Task: estimate the PBEsol result for HfO2: polar orthorhombic HfO2 with 1 O, 1 Si, 1 Y and 1 H added, and 2 Hf removed, in charge state −2, structure 6a893d.
Answer: energy difference ΔE with respect to the starting configuration -1.01 eV

Task: estimate the PBEsol result for Si: silicon with 1 B and 3 O added, and 1 Si removed, in charge state −1, structure 6a2f20.
Answer: energy difference ΔE with respect to the starting configuration -1.39 eV

Q: What does PBEsol give for SiC: 4H-SiC with 3 H added and 1 Si removed, in charge state +1, structure 462057?
A: The energy difference ΔE with respect to the starting configuration is -2.37 eV.

Task: estimate the PBEsol result for InSe: monolayer InSe with 2 O and 1 H added, and 1 In and 1 Se removed, structure 22c8c3.
Answer: energy difference ΔE with respect to the starting configuration -3.09 eV

Q: What does PBEsol give for MoS2: monolayer MoS2 with 2 Mo and 1 Pd added, structure 516ae6?
A: The energy difference ΔE with respect to the starting configuration is 0.98 eV.

Task: estimate the PBEsol result for GaN: GaN with 1 F, 1 N and 1 Si added, and 1 Ga removed, structure f3fe74.
Answer: energy difference ΔE with respect to the starting configuration -1.23 eV

Q: What does PBEsol give for InAs: the InAs(110) surface with 1 O and 2 S added, structure 2c2626?
A: The energy difference ΔE with respect to the starting configuration is -2.86 eV.

Q: What does PBEsol give for SiO2: α-quartz with 3 O added, in charge state −2, structure 66cfc3?
A: The energy difference ΔE with respect to the starting configuration is -0.79 eV.

Q: What does PBEsol give for Ge: the Ge(001) surface with 3 P and 3 H added, structure 0dc71e?
A: The energy difference ΔE with respect to the starting configuration is 0.76 eV.